First-principles data

crystal & symmetry & system & method & result \\
\hline
4H-SiC & P63mc & Ca on Si's site, 4H polytype, charge 0, spin 1, on the quasi-cubic site of Si, about Cs symmetry & DD-PBE0 on HSE06 geometries & integrated spin density summed over all C sites 1.79 electrons; integrated spin density summed over all Ca sites 0.14 electrons; integrated spin density summed over all Si sites 0.07 electrons \\
C & Fd-3m & Ge on C's site next to a vacancy of C, charge 0, spin 1, about D3d symmetry & r²SCAN on HSE06 geometries & integrated spin density summed over all C sites 2.02 electrons; integrated spin density summed over all Ge sites -0.02 electrons \\